| crystal | symmetry | system | functional | remark | result |
|---|---|---|---|---|---|
| MgCo3FeO8 | C2/m | - | r2SCAN+U | - | hole eff. mass (b direction) 0.97 m_e; hole effective mass at 2 degrees from the crystallographic c direction 5.6 m_e |
| Ba3ZnON2 | P4/mmm | Pm_Ba, Wyckoff position 2h (0.5, 0.5, 0.28), at the chemical potential limit most favourable to the defect | r2SCAN with HSE06 band edges | further charges may be stable | formation energy with the Fermi level at midgap 0.25 eV |
| HfPt12Sn3 | P4/mmm | - | r2SCAN | - | V_zz(Hf) -0.81 ×10²¹ V/m²; absolute value of the nuclear quadrupole coupling constant of hafnium 65.7 MHz; highest-frequency Hf NQR line 14.1 MHz |
| R-Nb2O5 | - | Cl_O, most favourable growth environment for this defect, position 4i, (x, y, z) = (0.15, 0, 0.51) | r2SCAN with HSE06 band edges | further charges may be stable | formation energy with the Fermi level at midgap -0.07 eV |
| Ir2TiGe | I4/mmm | - | r2SCAN | - | V_zz(Ir) 4.10 ×10²¹ V/m²; asymmetry parameter of the electric field gradient at Ir 0.00; absolute value of the nuclear quadrupole coupling constant of iridium 80.9 MHz; highest-frequency Ir NQR line 40.4 MHz |
| Ba2RhN2 | I4/mmm | - | r2SCAN | - | T_lum (film thickness 10 nm) 50 % |
| NbVGa | Imma | - | r2SCAN with spin–orbit coupling | - | m_orb(V) for M ∥ a -0.027 μ_B |
| InAl3As4 | P-43m | In vacancy | r2SCAN with HSE06 band edges | - | unpaired-spin count for q = -2 1 |
| Cr4SnTe8 | R-3m | - | r2SCAN with spin–orbit coupling | - | magneto-crystalline anisotropy energy density K_MCA -0.63 MJ/m³; MAE -0.37 meV per magnetic atom |
| BaHf(BO3)2 | R-3c | - | r2SCAN | - | electron polaron effective mass 4.1 m_e |
| Sc4Rh3Ir | I4/mmm | 193Ir Mössbauer effect | r2SCAN | - | ΔE_Q(Ir) -0.12 mm/s; V_zz(Ir) -0.75 ×10²¹ V/m²; asymmetry parameter of the electric field gradient at Ir 0.00 |
| non-crystalline InSbS (atomic ratio In:Sb:S = 17:9:74) | - | - | r2SCAN+rVV10 | - | mean coordination 2.785 |
| BaNdGaO4 | P212121 | Mg_Ga, at the defect's most favorable μ limit | r2SCAN with HSE06 band edges | - | formation energy with the Fermi level at midgap -0.15 eV |
| Ce2YbPdPt2Sn3 | Amm2 | - | r2SCAN | - | asymmetry parameter of the electric field gradient at Pd 0.75; highest-frequency Pd NQR line 5.55 MHz; V_zz(Pt) 40.3 ×10²¹ V/m²; asymmetry parameter of the electric field gradient at Pt 0.09 |
| SrRhIrO6 | P312 | - | HSE06 | - | largest magnitude of the magnetisation integrated over one Ir-centred atomic sphere 1.06 μ_B; largest magnitude of the magnetisation integrated over one Rh-centred atomic sphere 0.57 μ_B; largest magnitude of the magnetisation integrated over one O-centred atomic sphere 0.31 μ_B |
| Hf4FeCu | P4/mmm | - | r2SCAN with spin–orbit coupling | - | orbital moment μ_L of Fe for spins parallel to the c axis 0.007 μ_B; m_orb(Fe) for M ∥ a 0.019 μ_B |
| GeIrS3 | P21/m | - | r2SCAN+rVV10 | - | absolute value of the nuclear quadrupole coupling constant of iridium 185 MHz; highest-frequency Ir NQR line 98.4 MHz |
| TaN deposited on InP(110) | - | - | r2SCAN | - | areal energy density of the interface 0.77 J/m2 |
| RbPuIrO6 | C2/m | 193Ir Mössbauer effect | r2SCAN | - | ΔE_Q(Ir) -2.01 mm/s; V_zz(Ir) -12.1 ×10²¹ V/m²; asymmetry parameter of the electric field gradient at Ir 0.68 |
| CuNbO3 | C2/m | Nb_Cu, 4g position, fractional coordinates 0, 0.15, 0, growth environment where the defect forms most readily | r2SCAN with HSE06 band edges | further charges may be stable | E_form at the VBM (q = +3) 0.78 eV; E_form at the VBM (q = +2) 2.29 eV |
| MgP3O9 | Cc | - | r2SCAN shifted to the HSE06 gap | - | direct optical absorption coefficient α at λ = 589 nm 12 per μm |
| Bi2Sb2Te3Se3 | R3m | n-type carriers | HSE06 with spin–orbit coupling | - | maximum S²σ/τ at 600 K for abs(S) ≥ 100 μV/K 3.3 ×10¹⁰ W/(m K² s); maximum S²σ/τ at 900 K for abs(S) ≥ 100 μV/K 7.2 ×10¹⁰ W/(m K² s) |
| Mg2CoIrGe2 | Ibam | - | r2SCAN | - | asymmetry parameter of the electric field gradient at Ge 0.03 |
| MoTe2(0001) [P63/mmc]/PbCl2(101) [Pnma] junction | - | - | r2SCAN+rVV10 with HSE06 band edges | this method missed its lab check | conduction band discontinuity ΔE_c (positive if higher in MoTe2) -0.64 eV |